Calculated properties

r²SCAN+rVV10 run on HgF (mercury(I) fluoride) [I4/mmm] finished: average Bader volume of Hg = 22.9 Å³, average Bader volume of F = 12.6 Å³
r²SCAN run on Y₂ZrNbN₄ [P2/m] finished: PDOS(EF) of yttrium 4d orbitals per eV per atom of Y = 0.23, PDOS(EF) of zirconium 4d orbitals per eV per atom of Zr = 0.47, PDOS(EF) of niobium 4d orbitals per eV per atom of Nb = 1.20, PDOS(EF) of nitrogen 2p orbitals per eV per atom of N = 0.12
r²SCAN run on MgRhIn₅ [P4/mmm] finished: C11 = 101 GPa, C12 = 45.5 GPa, C13 = 51.3 GPa, C33 = 77.9 GPa, C44 = 2.8 GPa, C66 = 12.0 GPa
r²SCAN+rVV10 run on Na₅InCl₆ [C2/m] finished: theoretical band gap Eg = 3.69 eV